Calculated properties

We ran HSE06 on r²SCAN geometries on an O atom (bonded to 2 In and 1 Ga; to 3 In and 1 Ga without the defect; 2.70 Å from the defect) at an O vacancy (charge +2; the missing O was bonded to 1 In and 2 Ga; nearest metals Ga at 2.1 Å, Ga at 2.2 Å, In at 2.3 Å, Ga at 3.2 Å and In at 3.5 Å) in amorphous oxide of In and Ga in the atomic ratio 2:1 (remark: such values missed their lab check; a learned potential made the glass) and found that its C_Q (e²qQ/h) of ¹⁷O is 5.00 MHz. When an O atom (bonded to 4 Zn; 3.39 Å from the defect) at interstitial H (charge -1; as a hydroxyl; nearest metals Zn at 2.4 Å, Zn at 2.5 Å, Zn at 2.5 Å, Zn at 2.5 Å and In at 3.1 Å) in amorphous oxide of In and Zn in the atomic ratio 1:2 is calculated with HSE06 on r²SCAN geometries (remark: such values missed their lab check; a learned potential made the glass; it may ionize in a larger cell; metals trap two of the electrons, and in HSE06 such forms are almost never as stable as charge +1; includes a lasting rearrangement of the glass), the C_Q (e²qQ/h) of ¹⁷O is 1.31 MHz. When an O atom (bonded to 2 In and 1 Ga; 3.22 Å from the defect) at an O vacancy (charge 0; the missing O was bonded to 2 In and 1 Ga; nearest metals Ga at 1.6 Å, In at 2.0 Å, In at 2.3 Å, In at 3.6 Å and In at 3.7 Å) in amorphous In-Ga oxide (In:Ga = 1:1) is calculated with HSE06 on r²SCAN geometries (remark: such values missed their lab check; a learned potential made the glass), the C_Q (e²qQ/h) of ¹⁷O is 4.07 MHz. When an O atom (bonded to 1 In and 2 Ga at 1.80 to 2.20 Å) in amorphous mixed oxide of indium, gallium and zinc in the atomic proportions 2:3:1 (quenched, defect-free, sample ID 8) is calculated with HSE06 on r²SCAN geometries (remark: such values missed their lab check; a learned potential made the glass), the C_Q (e²qQ/h) of ¹⁷O is 5.61 MHz.